Computed values

compound, space group, case, theory, remark, result
Cu1 Ni1 Ru1, P3m1, "neutral nickel monovacancy (VNi), 27-atom host supercell", r²SCAN, -, density of states within about 0.4 eV of the Fermi energy 1.150 states/eV per atom
Bi1 Sc2 Te1, R-3m, "neutral bismuth monovacancy (VBi), 28-atom host supercell", SCAN, -, density of states within about 0.4 eV of the Fermi energy 0.626 states/eV per atom
C1 N2 Ta2 W1, P3m1, "neutral tantalum on the tungsten site (TaW), 24-atom host supercell", HISS, -, density of states within about 0.4 eV of the Fermi energy 0.154 states/eV per atom
IrPt2Al3, I4/mmm, "neutral Al vacancy (next to 4 Al, 4 Ir and 4 Pt), 24-atom cell", optB88-vdW, doubtful, density of states within about 0.4 eV of the Fermi energy 0.229 states/eV per atom
In1 La12 Y3, P4/mmm, "neutral lanthanum monovacancy (VLa) (site 1 of 5), 32-atom host supercell", r²SCAN+D3(BJ), "doubtful: the cells may differ in a second way, such as a distortion that only some of them made, so their differences needn't come from the stated change", density of states within about 0.4 eV of the Fermi energy 1.284 states/eV per atom
indium monoantimonide-IV, Cmcm, "niobium-on-indium substitution (NbIn) (site 1 of 2), substitution level 1/12", r²SCAN, "doubtful: a missing or small moment may come from starting with too little spin, or none", density of states within about 0.4 eV of the Fermi energy 0.469 states/eV per atom
Ir1 Mo1 Nb1 Zr1, F-43m, "tin-on-niobium substitution (SnNb), 25% Sn doping", r²SCAN, -, density of states within about 0.4 eV of the Fermi energy 0.390 states/eV per atom
La2ZrRh4Sb3, P-4m2, -, BEEF-vdW, -, density of states within about 0.4 eV of the Fermi energy 0.758 states/eV per atom
S8 Sn2 Ta1 Ti1, -, "neutral sulfur monovacancy (VS) (next to 2 Sn and 1 Ti) in a sheet, 36-atom host supercell", HSE06, -, density of states within about 0.4 eV of the Fermi energy 0.094 states/eV per atom
ordered BaIn2.5Al1.5, P-4m2, -, r²SCAN, -, density of states within about 0.4 eV of the Fermi energy 0.260 states/eV per atom
In1 Mg5, C2/m, "calcium-on-magnesium substitution (CaMg) (site 3 of 3), substitution level 1/45", HSE06, doubtful, density of states within about 0.4 eV of the Fermi energy 0.347 states/eV per atom
Si7 Zr10, P-31m, "gallium-on-silicon substitution (GaSi) (6-fold site), substitution level 1/21", r²SCAN, -, density of states within about 0.4 eV of the Fermi energy 0.592 states/eV per atom
A15 V3Pd, Pm-3n, -, LDA, -, density of states within about 0.4 eV of the Fermi energy 1.365 states/eV per atom
Hf2CN, R3m, "neutral C interstitial, 28-atom cell", r²SCAN+D3(BJ)-ATM, -, density of states within about 0.4 eV of the Fermi energy 0.270 states/eV per atom
Ba4PdAg3, Pmm2, "Pt substituting for Pd, 1 in 4", r²SCAN+D3(BJ)-ATM, -, density of states within about 0.4 eV of the Fermi energy 0.669 states/eV per atom
Bi3 In3 Ni4, Pm, "manganese-on-nickel substitution (MnNi) (site 3 of 4), 12.5% Mn doping", HSE06, -, density of states within about 0.4 eV of the Fermi energy 0.390 states/eV per atom; spin polarization near EF -3.08 %; net spin magnetic moment per cell 4.48 μ_B; largest local magnetic moment (spin contribution) 4.517 μ_B
Hf1 In2, P4/mmm, "neutral carbon interstitial (C_i), 24-atom host supercell", r²SCAN-L, -, density of states within about 0.4 eV of the Fermi energy 0.598 states/eV per atom
La4 Sn3, I-43d, "neutral lanthanum monovacancy (VLa), 28-atom host supercell", HSE06, -, density of states within about 0.4 eV of the Fermi energy 0.534 states/eV per atom
Au1 Ni2 Sn4, R-3m, "indium-on-gold substitution (InAu), substitution level 1/4", HSE12, -, density of states within about 0.4 eV of the Fermi energy 0.292 states/eV per atom
B1 chromium(III) nitride, -, "aluminum-on-chromium substitution (AlCr), 12.5% Al doping", HLE17, not the ground state, density of states within about 0.4 eV of the Fermi energy 0.180 states/eV per atom; spin polarization near EF 88.17 %; net spin magnetic moment per cell 20.99 μ_B; largest local magnetic moment (spin contribution) 3.064 μ_B
Na1 Ni23 Pt8, P4/mmm, -, LDA, -, density of states within about 0.4 eV of the Fermi energy 1.605 states/eV per atom; spin polarization near EF -42.49 %; largest local magnetic moment (spin contribution) 0.762 μ_B
ordered Ga0.5Al0.5As, P-3m1, -, HSE06, -, density of states within about 0.4 eV of the Fermi energy 0.269 states/eV per atom
Al1 Cu1 Ni1 Zr1, P-6m2, "sodium-on-zirconium substitution (NaZr) (8-fold site), substitution level 1/8", HSE06, -, density of states within about 0.4 eV of the Fermi energy 0.424 states/eV per atom
ordered ZrW0.5Mo1.5, R-3m, "neutral tungsten on the molybdenum site (WMo), 24-atom host supercell", GGA-PBEsol, -, density of states within about 0.4 eV of the Fermi energy 0.585 states/eV per atom
Ni1 Ti2 W1, Fm-3m, -, r²SCAN+SOC, -, density of states within about 0.4 eV of the Fermi energy 0.631 states/eV per atom
Co1 Ga1 Sc2, P4/mmm, -, GGA-PBEsol, -, density of states within about 0.4 eV of the Fermi energy 0.553 states/eV per atom; spin polarization near EF 6.62 %; largest local magnetic moment (spin contribution) 0.724 μ_B
Ge3 La2 Rh4 Zn1, C222, -, GGA-PBEsol, -, density of states within about 0.4 eV of the Fermi energy 0.607 states/eV per atom
La3Ir2, R-3, "Hf substituting for La (14-fold site), 1 in 18", TASK, -, density of states within about 0.4 eV of the Fermi energy 0.717 states/eV per atom
Pt2CuZn, R-3m, "neutral Pt vacancy, 36-atom cell", HSE06, -, density of states within about 0.4 eV of the Fermi energy 0.356 states/eV per atom
hP12-tungsten diboride, -, "gold-on-tungsten substitution (AuW), substitution level 1/16", N12, -, density of states within about 0.4 eV of the Fermi energy 0.274 states/eV per atom
HfZrV4, F-43m, "neutral V vacancy, 24-atom cell", r²SCAN+SOC, -, density of states within about 0.4 eV of the Fermi energy 1.703 states/eV per atom
Nb2MoSe2Te4, P3m1, -, rev-vdW-DF2, -, density of states within about 0.4 eV of the Fermi energy 0.636 states/eV per atom